- Nb3Ir5 (Cmmm): r²SCAN shear modulus 145 GPa, E-modulus 373 GPa
- La₂GaN₃ (C2/c): r²SCAN ρ 6.92 g/cm³, formation energy ΔEcp relative to the most competing phases -26 meV per atom, cohesive energy per atom 5.44 eV/atom [measured: La2GaN3 (phase not stated): density = 6.97 g/cm³ (167 K, calculated from X-ray cell)]
- SrCu2Sb2 (P4/nmm), (112) surface, slab: large: BEEF-vdW, on RPBE's structures O adsorption energy (BEEF-vdW) 0.30 eV
- LaAu3 (P63/mmc): r²SCAN magnetic moment per atom 0.00 μ_B/atom
- FeGe₃ (P1̄): r²SCAN magnetic moment per atom 0.00 μ_B/atom
- Ti₆GaSb (001) surface (Amm2): r²SCAN surface energy σ 1.54 J m-2
- MgCd₃Te₄ (Amm2), substitutional Cu on the Cd site (CuCd): r²SCAN+rVV10, against HSE06's band edges acceptor charge transition level referenced to the VBM 0.70 eV, depth of the defect's deepest level from the nearer band edge 0.70 eV, photon energy ħω_max at the maximum of the defect emission band 1.08 eV, classical energy barrier to non-radiative capture at the defect 2.05 eV
- Ni2TiSi (P63/mmc): r²SCAN ΔEf -0.70 eV/atom
- Tl₃VSe₂S₂ (110) surface (Fmm2): r²SCAN+rVV10 surface energy σ 0.31 J m-2
- ThPt₄Ga₆ (P6̄m2): r²SCAN ρ 12.62 g/cm³, formation energy ΔEcp relative to the most competing phases 12 meV per atom, cohesive energy per atom 4.96 eV/atom, DOS at the Fermi level 0.33 per eV per atom
- Nb₆PdPt (111) surface (Pm3̄): r²SCAN workfunction 3.84 eV
- YSc₅N₆ (C2/m): r²SCAN ΔEf -2.10 eV/atom
- alpha-zinc metaphosphate: an optimally tuned hybrid (PBE-based) short-range HFX fraction αSR (tuned) 36.3 %, spread Ω of the Wannier function used in the optimal tuning 0.81 Å²
- Y₇InCr₈Te₈O₄₈ (1̄101) surface (P1̄): r²SCAN+U (remark: may be polar) surface energy σ 1.34 J m-2
- Cu₃₁Si₄Cl (Pmm2), spin-paired calculation: r²SCAN ρ 8.28 g/cm³, cohesive energy per atom 3.88 eV/atom, DOS at the Fermi level 0.293 per eV per atom
- PbMg₈Hg₃S₁₂ (P1): r²SCANh magnetic moment per atom 0.00 μ_B/atom